With r2SCAN, we obtain for α-MoSi2 (I4/mmm) an incompressibility of 220 GPa. As measured, it has a bulk modulus of 188.7 GPa (tetragonal, 298 K, about 95% dense, 5.966 g/cc).
Calculations on CuGdO₂ (R3̄m) with r2SCAN+U yield a shear modulus of 32 GPa and a Young's modulus of elasticity of 89 GPa.
Calculations on FeBi₂O₆ (C2/c) with r2SCAN yield a maximum local moment m_max of 1.25 μ_B, a saturation magnetization of 0.00 T and an energy of the lowest non-ferromagnetic order relative to the ferromagnetic state of -15 meV per magnetic atom.
Calculations on the (11-20) surface of Fe6CoGe (R3m) with r2SCAN yield a work function φ of 4.76 eV.
Calculations on SnAlCuS₄ (Imma) with r2SCAN yield a shear modulus of 45 GPa and a Young's modulus of elasticity of 114 GPa.
With r2SCAN, we obtain for GaNb₄C₂ (P6₃/mmc) a shear modulus of 116 GPa and a Young's modulus of elasticity of 293 GPa.
Calculations on PrNaTe₂ (R3̄m) with r2SCAN+rVV10 yield an E_f of -1.58 eV atom⁻¹.
Calculations on TiCrTe₄ (C2/m) with r2SCAN yield an E_f of -0.59 eV atom⁻¹.
Calculations on Gd2CoOs3Ge4 (P-4m2) with r2SCAN (remark: with spin-orbit coupling) yield an energy above the convex hull of competing phases of 32 meV atom⁻¹.
With r2SCAN, we obtain for Mn2CoGa (Fm-3m) a density ρ of 7.61 g/cm³, an energy above the convex hull of competing phases of 8 meV atom⁻¹, a cohesive energy of 3.77 eV atom⁻¹ and a DOS(E_F) of 0.40 per eV per atom.
With r2SCAN, we obtain for a (001)-oriented chalcopyrite SnBeAs₂ surface a surface formation energy of 0.93 J m⁻².
With r2SCAN+rVV10, we obtain for CaFeB (P4/nmm) (remark: the magnetic order is undecided) a maximum local moment m_max of 1.16 μ_B, a saturation magnetization of 0.23 T, a magnitude of the spin polarisation of the Fermi-level density of states of 78 % and an energy of the lowest non-ferromagnetic order relative to the ferromagnetic state of 4 meV per magnetic atom.
With AFQMC on cohesion (against r2SCAN+rVV10), we obtain for SnGa₂Te (I4̄2d) an AFQMC correction to the cohesive energy of -0.07 eV atom⁻¹.
With r2SCAN+rVV10, we obtain for SrS₂C₂N₂ (C2/c) an E_f of -0.58 eV atom⁻¹.
With r2SCAN, we obtain for a (211)-oriented Zn₄NiZr surface (Pmma) (without spin polarization) a surface formation energy of 1.49 J m⁻².
Calculations on Lu3Y (P63/mmc) with r2SCAN yield an incompressibility of 46 GPa.
With r2SCAN, we obtain for K4BaNb5O15 (C2/m) a shear modulus of 120 GPa and a Young's modulus of elasticity of 298 GPa.
Calculations on bcc Co with r2SCAN yield an incompressibility of 209 GPa. Experimentally, Co (hcp, P63/mmc) has a bulk modulus of 190 GPa (polycrystal).
With r2SCAN, we obtain for Rh₇La₂ (R3̄m) a density ρ of 10.34 g/cm³, an energy above the convex hull of competing phases of 10 meV atom⁻¹, a cohesive energy of 5.59 eV atom⁻¹ and a DOS(E_F) of 0.92 per eV per atom.
Calculations on MgCaLiSiN₃ (C2/m) with HSE06 yield a calculated minimum direct band gap of 4.63 eV.
With r2SCANh, we obtain for PdSm₂O₄ (P2₁/c) a density ρ of 8.09 g/cm³ and an energy above the convex hull of competing phases of 15 meV atom⁻¹.
With r2SCAN, we obtain for BiMg₃Sb (P3m1) an incompressibility of 43 GPa.
Calculations on Ag₂BaO₂ (P3̄m1) with HSE06 yield a calculated minimum direct band gap of 1.37 eV.
Calculations on VCdO₃ (Pnma) (u: 9.0, double counting: following, bands: pbesol, kelvin: 600) with PBEsol+DMFT at 600 K with U = 9 eV, paramagnetic yield a gap in the paramagnetic DMFT spectral function of 1.0 eV, a largest long-lived local moment along one axis in paramagnetic DMFT of 1.01 μ_B and a largest instantaneous local magnetic moment along one axis from DMFT of 1.57 μ_B.